Formula & Theory & Remark & 298 K reaction enthalpy [kJ/mol] \\
\hline
protolytic elimination of HF from MoF5 + HCl to form MoClF4 in the gas phase & CCSD(T)//ωB97X-D3(BJ) & the same calculation in ωB97M-V missed its lab check on transition metals' reaction enthalpies & -7.8 \\